DFT results

Task: estimate the r²SCAN result for Ti4Cu9Zn3 in Pm-3m.
Answer: density 7.69 g cm⁻³, ΔE vs. competing phases 11 meV per atom, cohesion energy 3.80 eV atom⁻¹ and total DOS at the Fermi energy 0.54 per eV per atom

Q: What does r2SCAN+rVV10 give for Rh2RuTe6 in Cm?
A: The density is 8.35 g cm⁻³, the ΔE vs. competing phases is 56 meV per atom, the cohesion energy is 4.11 eV atom⁻¹ and the total DOS at the Fermi energy is 0.30 per eV per atom.

Q: What does r²SCAN give for orthorhombic Sc<sub>2</sub>Ge<sub>5</sub> in No. 25?
A: The density is 5.20 g cm⁻³, the ΔE vs. competing phases is 27 meV per atom, the cohesion energy is 4.41 eV atom⁻¹ and the total DOS at the Fermi energy is 0.32 per eV per atom.

Task: estimate the r2SCAN+rVV10 result for triclinic Ag<sub>4</sub>ZnS<sub>3</sub> in No. 1.
Answer: density 6.29 g cm⁻³, ΔE vs. competing phases 34 meV per atom and cohesion energy 3.24 eV atom⁻¹